Simulation summary

PBEsol ΔSCF on r2SCAN+rVV10 geometries predicts that a surface Hf atom (bonded to 6 O, and to O of the adsorbate; 1.4 Å below the adsorbate-free surface's top heavy atom) beside intact adsorbed MoO2Cl2 on bare m-HfO2(-111) surface (at a coverage of 0.76/nm²) (remark: its lab check passed, but had no case like this; its calibration, in a metal, may not carry over; less sure for a transition metal in a compound) has a Hf 4f7/2 core-electron binding energy (CEBE) from the adsorbate-free substrate's vacuum level on a scale anchored to one measured line of 21.18 eV.